Computed values

Within G0W0@ωB97X-D3(BJ)//ωB97X-D3(BJ), gaseous GaCl2(StBu) (name: (tert-butanethiolato)dichlorogallium) (remark: not checked against measurements) is found to have a vertical ionization energy from occupied level 20 (counted from the HOMO, degenerate levels as one) of 26.7 eV, a vertical ionization energy from occupied level 21 (counted from the HOMO, degenerate levels as one) of 27.2 eV, a vertical ionization energy from occupied level 22 (counted from the HOMO, degenerate levels as one) of 27.6 eV and a vertical ionization energy from occupied level 23 (counted from the HOMO, degenerate levels as one) of 27.6 eV.